{"formula": "La3Pt4Si2", "sg": "C2/m", "xc": "r²SCAN", "interband contribution to ε_2 at 0.5 eV": 76, "interband contribution to ε_2 at 0.75 eV": 55, "interband contribution to ε_2 at 1 eV": 39, "interband contribution to ε_2 at 1.25 eV": 27, "interband contribution to ε_2 at 1.5 eV": 24, "interband contribution to ε_2 at 2 eV": 12}
{"formula": "Sr2Pt6BP", "sg": "R-3m", "xc": "r²SCAN", "interband contribution to ε_2 at 3 eV": 8.9, "interband contribution to ε_2 at 5 eV": 5.2}